DFT results

r2SCAN+rVV10 run on (benzene)(1,3-cyclohexadiene)ruthenium adsorbed on dried amorphous SiO2, with strained, exposed Si and 1.4 free OH per nm², coverage 0.69 per nm², intact (remark: this method missed its lab check; one small patch, and a learned potential made the glass; the surface is metastable, as it has a lower form) finished: adsorption energy (negative if bound) = -1.09 eV
rev-vdW-DF2//r2SCAN+rVV10 run on atomic Cl adsorbed on GaAs(100)-(2×2), ending in As-S pairs, 0.78 adsorbates per nm² (remark: not checked against measurements) finished: adsorption energy (negative if bound) = -2.21 eV, adsorption energy with respect to 1/2 Cl2(g) = -0.80 eV
HSE06-D3//r2SCAN+rVV10 run on HF at the β-Si3N4(0001) surface with F and NH densities of 6.0 and 6.0 per nm², molecularly adsorbed at 0.67 per nm² (remark: not checked against measurements) finished: adsorption energy (negative if bound) = -0.31 eV
rev-vdW-DF2//r2SCAN+rVV10 run on atomic Cl adsorbed on hydroxylated α-Al2O3(1-102), with 4.1 terminal OH and 4.1 bridging OH per nm², coverage 0.82 per nm² (remark: not checked against measurements) finished: adsorption energy (negative if bound) = -1.42 eV, adsorption energy with respect to 1/2 Cl2(g) = -0.01 eV
RPBE-D3//r2SCAN+rVV10 run on HfCl4 adsorbed on bare monoclinic ZrO2(-111), coverage 0.75 per nm², intact (remark: not checked against measurements; partly dissociated, with a bond stretched by over 18%) finished: adsorption energy (negative if bound) = -2.45 eV
RPBE//rev-vdW-DF2 run on Al(CH3)ClF/IrAl(110) with mixed Al/Ir termination (remark: the same calculation in rev-vdW-DF2 missed its lab check) finished: adsorption energy E_ads (negative = bound) = -1.15 eV, formation energy referenced to solid Al and gas-phase CH4, HCl, HF and H2 = -2.81 eV
RPBE-D3//r2SCAN+rVV10 run on HI on a Si(100)-(2×1) slab whose dimer atoms each carry one H, molecularly adsorbed at 0.85 per nm² (remark: not checked against measurements) finished: adsorption energy (negative if bound) = -0.18 eV
r2SCAN+rVV10 run on HCl on (2×2)-reconstructed InP(100) with one H per surface P dimer, molecularly adsorbed at 0.72 per nm² (remark: not checked against measurements) finished: adsorption energy (negative if bound) = -0.41 eV